Simulation summary

Crystal  System  Method  Remark  Core-level Ga 2p3/2 binding energy (from the vacuum level of the adsorbate-free surface, calibrated to one measured line) [eV]
clean GaN(10-10)  surface Ga atom (bonded to 3 N, and to O of the adsorbate; level with the adsorbate-free surface's top heavy atom; one of 2 alike) beside reacted RuO4 (split into O3Ru (on Ga and N) and O (on Ga)), coverage 1.01 per nm²  HSE06 ΔSCF on r²SCAN+rVV10 geometries  its lab check passed, but had no case like this; its calibration, in a metal, may not carry over; other products may be lower  1121.80